ordered AlP0.5As0.5 (R-3m, rhombohedral), ε_biax = +2.4% in the (0001) plane, all other strains zero; PET-OMat-S (machine-learned potential); lowest optical phonon at the zone centre (negative if imaginary): 46.39 cm⁻¹
Os4Si3Ge (R3); GGA-PBEsol; volume: 14 Å³/atom
ZrTa2C3 (Immm, orthorhombic); HSE06 hybrid DFT; computed band gap: 0.0 eV
Ir7Al (Fm-3m, cubic); DFT-LDA; computed band gap: 0.0 eV